{"compound": "Sr2Pd3InSn4", "space_group": "P-4m2", "system": "neutral Sn self-interstitial, 30-atom cell, μi = μi(pure element)", "method": "DFT (PBEsol)", "remark": "doubtful", "formation energy [eV]": 0.93}
{"compound": "ordered In0.75Ga0.25Se0.75S0.25", "system": "neutral antisite Se on the S sublattice in a sheet, 32-atom cell, μi = μi(pure element)", "method": "r2SCAN+D3(BJ)-ATM", "remark": "doubtful: it includes the strain energy of another functional's geometry", "formation energy [eV]": 0.17}
{"compound": "YTi3Pd12", "space_group": "P4/mmm", "system": "neutral antisite Pd on the Ti sublattice (site 1 of 2), 32-atom cell, μi = μi(pure element)", "method": "mBEEF", "remark": "doubtful: it includes the strain energy of another functional's geometry", "formation energy [eV]": 2.96}
{"compound": "KLaGeSe4", "space_group": "P21", "system": "neutral Se vacancy (site 1 of 4), 28-atom cell, from the pure elements", "method": "rev-vdW-DF2", "remark": "doubtful: it includes the strain energy of another functional's geometry", "formation energy [eV]": 1.59}
{"compound": "Mg2Sc2Pd", "space_group": "I4/mmm", "system": "neutral antisite Pd on the Sc sublattice, 25-atom cell, μi = μi(pure element)", "method": "r2SCAN meta-GGA", "formation energy [eV]": -0.56}
{"compound": "CaMg2PBi", "space_group": "P3m1", "system": "neutral antisite Mg on the Ca sublattice, 45-atom cell, μi = μi(pure element)", "method": "DFT-LDA", "remark": "doubtful: it includes the strain energy of another functional's geometry", "formation energy [eV]": 2.06}
{"compound": "Rb2Mo3As3", "space_group": "P-6m2", "system": "neutral antisite Mo on the As sublattice (site 1 of 2), 32-atom cell, μi = μi(pure element)", "method": "MACE-MPA-0 (machine-learned potential)", "formation energy [eV]": 4.03}
{"compound": "HfV6P4", "space_group": "P-6m2", "system": "neutral missing P atom (6-fold site), 33-atom cell, μi = μi(pure element)", "method": "PET-OMat-S (machine-learned potential)", "formation energy [eV]": 3.62}
{"compound": "ordered InP0.625Sb0.375", "space_group": "Pm", "system": "neutral antisite Sb on the In sublattice (site 6 of 8), 32-atom cell, μi = μi(pure element)", "method": "HSE06 hybrid DFT", "remark": "doubtful: it includes the strain energy of another functional's geometry", "formation energy [eV]": 1.83}
{"compound": "Ti4N3", "space_group": "Cmmm", "system": "neutral Ti self-interstitial, nitrogen-rich, 28 atoms/cell", "method": "r2SCAN meta-GGA", "remark": "doubtful", "formation energy [eV]": 10.35}
{"compound": "ordered W0.25Mo0.75S0.25Te1.75", "space_group": "Cm", "system": "neutral missing Te atom (site 1 of 7), 24-atom cell, μi = μi(pure element)", "method": "GAM", "remark": "doubtful: it includes the strain energy of another functional's geometry", "formation energy [eV]": 1.89}
{"compound": "Sc4RuZn", "space_group": "P4/mmm", "system": "neutral Zn-on-Ru antisite, 24-atom cell, from the pure elements", "method": "AM05", "remark": "doubtful: it includes the strain energy of another functional's geometry", "formation energy [eV]": 0.48}